Simulation summary

compound  symmetry  system  method  remark  mean atomic volume [Å3/atom]
FeMn2Pt  Pmmm, orthorhombic  -  PET-OMat-S (machine-learned potential)  not the ground state  11.9
La3Pd5Ni2As4  C2/m, monoclinic  -  PBE  -  18.6
Ga6Al2TeSe7  P3m1  at 4 GPa  PBE+D3(BJ)  -  22.9
MnCo4  R-3m, rhombohedral  -  PBEsol  doubtful  10.2
Mg2InPO2  I4/mmm, tetragonal  -  PBE  -  15.2
Lu2HgS4  Fd-3m  -  PET-OMat-S+D3(BJ) (machine-learned potential)  -  23.9
FeNiB2  Pmn21, orthorhombic  -  PET-OMat-S (machine-learned potential)  doubtful: it relaxed to a cell whose proportions differ from the given one's by over 8%  7.9
ordered CdS0.5Se0.5  R-3m, rhombohedral  -  PBE  -  22.6
Sc3GaO6  R3  +1.5% biaxial strain in the (11-20) plane  r²SCAN  -  11.4
CdN2  I4/mmm, tetragonal  -  r²SCAN  -  53.1
Pr2MnN2Cl2  I4/mmm, tetragonal  -  PBEsol  -  16.3
ordered W0.875Mo0.125  P-4m2, tetragonal  uniaxially strained by +0.8% along [001]  EAM (force field)  -  16.7
SnGe3  P3m1  +1% uniaxial strain along [0001]  MACE-MPA-0 (machine-learned potential)  -  26.3
ordered In0.5Al1.5O3  R-3, rhombohedral  ordered R-3 structure with 50% unlike-atom pairs  PBE  -  9.8
Ga3AlPAs3  R3m, rhombohedral  (0001) biaxial strain, ε = +1%  GFN1-xTB (tight binding)  -  23.3
LiAg3  P63/mmc  +1% biaxial strain in the (0001) plane  PBE+D3(BJ)-ATM  -  16.4